First-principles data

transition-state theory on RPBE//r²SCAN+rVV10 run on α-cristobalite SiO2(101) with a single-silanol density of 4.9 nm⁻², reaction O-BMe2* + NH3 → O-BMe(NH2)* + CH4 (co-reactant's ligand exchange; following O-H* + BMe3 → O-BMe2* + CH4; the grafted B is bonded to one O of the surface), simulation cell of area 1.63 nm² (remark: r2SCAN+rVV10 missed its lab check on barriers) finished: log10 of the rate constant of crossing the barrier in s⁻¹ (from the adsorbed state, 300 °C) = -1.7, log10 of the rate constant of crossing the barrier in s⁻¹ (from the adsorbed state, 400 °C) = 0.3